With DFT (r2SCAN), we obtain for Mg3InGaO6 (R3m) a compression modulus of 150 GPa.
Calculations on Pt3Pd2La (P6/mmm, #191) with DFT (r2SCAN) yield a compression modulus of 175 GPa.
With DFT (r2SCAN), we obtain for cubic Laves phase Ir2Sc a compression modulus of 236 GPa.
Calculations on carlfriesite (CaTe3O8) with DFT (r2SCAN) yield a compression modulus of 65 GPa.